anti-NiAs-type rhodium monoboride, (101̄2) slab | DFT (PBE) | surface energy σ: 1.82 J m-2